First-principles data

Formula & Space group & Functional & Hole effective mass (harmonic mean over directions) [mₑ] & ΔH_mix relative to Pd2OCl2 (I41/amd) and Pt2OCl2 (I41/amd) [meV/atom] \\
\hline
monoclinic Pd3PtO2Cl4 & C2/m, #12 & HSE06 & 1.608 & -1.267 \\